{"compound": "Pt(111) (clean surface)", "system": "surface Pt atom (bonded to 9 Pt, and to N of the adsorbate; 0.2 Å above the adsorbate-free surface's top heavy atom; one of 2 alike) beside the adsorbed product of the step SiMe3* → SiMe2* + Me* (earlier: SiMe3(NMe2) dissociates at its bond to NMe2), adsorbed at an areal density of 0.94/nm²", "method": "PBEsol ΔSCF on r2SCAN+rVV10 geometries", "remark": "its lab check passed, but had no case like this; the program warned about the relaxation's electronic state; the product may have lower forms", "BE(Pt 4f7/2) relative to the Fermi edge with single-line experimental calibration [eV]": 71.28, "Pt 4f7/2 binding energy shift relative to the substrate peak [eV]": 0.22}